- m-HfO2, H–Zr defect pair (H_{i}–Zr_{Hf}), net spin moment: 1 μB for charge 0, 0 μB for charge -1, metastable defect configuration for charge 0: DD-r²SCAN (remark: one charge is never the lowest (negative U); such values missed their lab check) vertical photoluminescence energy for electron capture at charge 0 1.35 eV, optical ionization energy (vertical) for electron detrapping from charge -1 5.20 eV